[LAK on r2SCAN geometries] amorphous mixed oxide of indium, gallium and zinc in the atomic proportions 3:2:1, O atom (bonded to 1 In, 2 Ga and 1 Zn at 1.88 to 2.42 Å), quenched sample no. 1, free of defects (remark: such values missed their lab check; a learned potential made the glass): ¹⁷O C_Q = 4.46 MHz
[r2SCAN-D4//ωB97X-D3(BJ)] post-reaction complex for the gas-phase ligand metathesis InCl₃ + Si₂H₆ → InHCl₂ + SiH₃SiH₂Cl, multiplicity: singlet (remark: not checked against measurements): relative enthalpy ΔH at 298 K (isolated reactants taken as zero) = -36.6 kJ mol⁻¹
[r2SCAN+rVV10 on rev-vdW-DF2 geometries] bare Cu₂O(111) surface, ordered monolayer of the carboxylic acid C13H10O2 (R-COOH → RCOO* + H*, R = biphenyl-4-yl, H* on a surface anion) (remark: not checked against measurements; a non-stoichiometric surface may be more stable; a small difference, which magnifies errors; at one density or more, not every molecule is bonded to the surface; at one density or more, protons moved, so the layer isn't quite the equation's product; at one density or more, includes a rearrangement of the surface): incremental reaction energy per added molecule (3.23 → 4.84 nm⁻², negative if exothermic) = -1.6 eV
[RPBE on r2SCAN geometries] TiRu (Pm3̄m, #221), substitutional Co on the Ti site, Δμi ≤ 0 and vacancy E_f ≥ 0 as the only bounds on the rich limits, no limits from other compounds (remark: not checked against measurements): solution energy of Co under Ru-rich conditions, relative to bulk Co = 0.56 eV, solution energy of Co under Ti-rich conditions, relative to bulk Co = 2.04 eV
[r2SCAN+rVV10] amorphous Si₃N₄ surface with 4.3 NH₂ nm⁻² and 4.3 NH nm⁻², dichlorodimethylsilane adsorbed, 1.16 nm² supercell (remark: not checked against measurements; one patch of a glass that a learned potential made; the slab has a lower form): molecular adsorption energy (negative if bound) = -0.58 eV
[BEEF-vdW on rev-vdW-DF2 geometries] adsorbate-free Ru(0001) surface, ordered monolayer of the alcohol C8H18O (R-OH → RO* + ½ H2, R = octyl) (remark: not checked against measurements; a small difference, which magnifies errors): incremental reaction energy per added molecule (3.97 → 4.54 nm⁻², negative if exothermic) = -0.6 eV, incremental reaction energy per added molecule (4.54 → 5.29 nm⁻², negative if exothermic) = -0.4 eV
[RPBE-D3//r2SCAN+rVV10] TiI4 adsorbed on Si0.5Ge0.5(100)-(2×1), with one H on each dimer atom, coverage 0.82 per nm², intact (remark: not checked against measurements; one random arrangement of the alloy): adsorption energy, defined as E(adsorbate/surface) − E(surface) − E(free adsorbate) = -0.58 eV
[scalar-relativistic r2SCAN] isolated Se⁰–Mo⁰ atom pair, for the lowest state found, signed by the polarity of the molybdenum end: dipole at 2.2 Å internuclear separation = 3.70 D
[DFT (r2SCAN)] elemental silver (Fm3̄m, #225), under (111)[112̄] shear, all other stress components relaxed: strain normal to the shear plane at 1.4% shear strain = 0.0 %, strain normal to the shear plane at 3.5% shear strain = 0.1 %, strain normal to the shear plane at 7% shear strain = 0.2 %, strain normal to the shear plane at 10.5% shear strain = 0.4 %, strain normal to the shear plane at 12.2% shear strain = 0.5 %, strain normal to the shear plane at 14% shear strain = 0.6 %
[DFT (r2SCAN)] cubic yttrium(III) oxide, H–Si complex (Hᵢ–Si_Y), ground-state structure at each charge state q (remark: not checked against measurements): lowest principal value of the elastic dipole tensor for q = +2, EF = E_VBM (positive = expansive) = -11.4 eV, intermediate principal value of the force dipole tensor (elastic dipole, positive for dilation of the crystal) in the +2 charge state, EF at the valence band top = -8.8 eV, largest elastic dipole eigenvalue at charge +2, Fermi energy at the valence-band maximum (positive if the lattice expands) = -5.4 eV
[B3LYP-D4/C-PCM with no outer waters] neutral complex [Ta(O₂)(OH)₃(H₂O)₂] in water, distorted pentagonal bipyramidal, singlet, ligand bound by 2 O; ligand, in any protonation state: peroxide: internuclear distance between the most positively charged H and the O bonded to it = 0.972 Å, zero point energy EZP = 247.2 kJ mol⁻¹, ligancy of Ta = 7
[r2SCAN on r2SCAN+rVV10 geometries] free-standing HfO₂ slab (parent phase: tetragonal P42/nmc, orientation: (110), cation layers: 2), hkl in the 3.6 × 3.6 × 5.2 Å cell setting, O → 2 F substitution at a coverage of 2 per 26 Å² on each surface (remark: not checked against measurements; the film left that phase as it relaxed, and what it became depends on the search; the bare film was held to its symmetry): energy of the exchange reaction between the bare film and HF, evolving H₂O, per O replaced by 2 F (negative if exothermic) = -3.755 eV
[a collision-limit estimate on CCSD(T)//PBE0-D3(BJ) with Lindemann falloff] gas-phase reaction Zn(C2H5)I → ZnI + C2H5 (remark: not checked against measurements): log k upper limit (base 10, k in s⁻¹) at 300 °C and 100 Pa N₂ = -8.5
[ωB97M-V/SMD//B3LYP-D4 with 12 explicit outer waters] [Fe(NH₃)₃(H₂O)₃]3+ = [Fe(NH₃)₃(OH)(H₂O)₂]2+ + H+ (aqueous) (remark: this method missed its lab check; the method's mean absolute error on like measurements is 1.6 log units): acidity constant pK_a at 25 °C = 1.2, standard reaction free energy ΔG° at 25 °C = 6.6 kJ mol⁻¹
[rev-vdW-DF2 + harmonic transition-state theory] outward transport of hydrogen atoms at the RuAl (100) facet terminated by aluminum, the most weakly bound atom of an adsorbed layer of 9.8 H atoms/nm² (7 per cell), with the others left on the surface, from its most stable site up to 2.15 Å deep to that on the surface, no tunneling (remark: not checked against measurements): log10 of the rate coefficient in 1/s at 200 °C = 11.2, log10 of the rate coefficient in 1/s at 300 °C = 11.5, log10 of the rate coefficient in 1/s at 400 °C = 11.8
[DFT (r2SCAN)] zirconium diboride (P6/mmm, #191), AlB₂-type, (112̄0)[0001] shear, other stress components relaxed (remark: not checked against measurements; approximate; only a few wavevectors were tested): critical true stress σc (phonon instability occurs first) = 46.6 GPa, engineering shear strain at the onset of instability = 23.9 %
[CCSD(T)//ωB97X-D3(BJ) (ωB97X-V for some structures)] formation of Mo(CH₃O)(OH)F₄ from MoOF₄ and CH₃OH via gas-phase addition (remark: not checked against measurements; its basis overbinds saddles with such heavy atoms, so the barrier is probably too low): activation enthalpy at 298 K relative to the separated reactants on the singlet surface = 88.5 kJ mol⁻¹
[r2SCAN+rVV10] clean (101) surface of anatase TiO₂ with 1.7 O nm⁻² exchanged for Br at a ratio of 2 Br per O, 1.16 nm² surface cell (remark: from a provisional projection): mean ICOHP of the intact Ti–O back bonds before modification, for surface Ti bonded to 1 Br of the added atoms = -4.33 eV, post-modification mean ICOHP of surviving back bonds to O at surface Ti bonded to 1 added Br = -4.41 eV
[ωB97X-D3(BJ)] pre-reaction adduct for gas-phase formation of MoO(OSiH₂OSiH₂OH)F₃ and HF from MoOF₄ and HOSiH₂OSiH₂OH, singlet; path: proton relay through the neighboring OH; second reactant: a molecular model of a pair of neighbouring silanols; surface modeled: silica: length of the Mo–F bond that is cleaved in the reaction = 1.88 Å, Mayer bond order of the reaction's scissile Mo–F bond = 0.80, length of the H–O bond that is cleaved in the reaction = 0.97 Å, Mo–O separation for the bond created by the reaction = 2.37 Å, Mayer bond order for the molybdenum–oxygen bond established in the course of the reaction = 0.28, H–F separation for the bond created by the reaction = 1.98 Å
[HSE06 on r2SCAN geometries] amorphous Ga₂O₃, O atom (bonded to 3 Ga at 1.87 to 1.92 Å), quenched sample no. 3, free of defects (remark: such values missed their lab check; a learned potential made the glass): ¹⁷O C_Q = 4.48 MHz
[RPBE on rescaled PBEsol geometries] copper (Fm3̄m, #225), close-packed B-type step (triangular microfacet) on the (111) surface, one atomic layer in height, derived from (331) without reconstruction, steps separated by terraces of width 5.1 Å (remark: the same calculation in r2SCAN+rVV10 missed its lab check): step formation energy E_step per unit cell along the step = 234 meV, step energy per unit length = 89.9 meV/Å
[vdW-DF2] SiMe3(NHSiMe3) adsorbed on bare Rh(111), coverage 1.01 per nm², reacted: split into Si2C4H13N (on Rh) and 2 × CH3 (on Rh), 2 Si-C bonds opened (remark: the same calculation in r2SCAN+rVV10 missed its lab check; other products may be lower): ΔE_ads, reactive, from the gas phase (exothermic < 0) = 0.02 eV
[r2SCAN+rVV10] Ir(111), with a quarter layer of O in fcc hollows (2×2), after adsorbing 15.7 Cl per nm², 1.02 nm² surface cell (remark: a rebuilt layer, which a real surface needn't reach): initial mean Bader charge of surface Ir later bonded to 1 added Cl = 0.15 e, Q_Bader (mean, after modification) of surface Ir bonded to 1 added Cl = 0.26 e, mean length of the intact back bonds to Ir, O before the modification (surface Ir bonded to 1 Cl of the added atoms) = 2.690 Å, mean length of the intact back bonds to Ir, O after the modification (surface Ir bonded to 1 Cl of the added atoms) = 2.673 Å
[r2SCAN + dilute-defect thermodynamics with r2SCAN vibrations] ditantalum silicide (I4/mcm, #140), Si antisite on the Ta site (remark: not checked against measurements): log10 ceq (per lattice site) at 400 °C, stoichiometric composition = -19.0, log₁₀ of the thermal-equilibrium defect concentration per lattice site at 400 °C for an 0.2 at.% Si excess = -2.7, log₁₀ of the thermal-equilibrium defect concentration per lattice site at 400 °C for an 0.2 at.% Ta excess = -41.3